Task: estimate the ωB97X-D3(BJ) result for gaseous GeClI3⁺ (doublet, cation of: chlorotriiodogermane).
Answer: lowest Hirshfeld spin population on a single I atom -0.01 and highest Hirshfeld spin population among the iodine atoms 0.50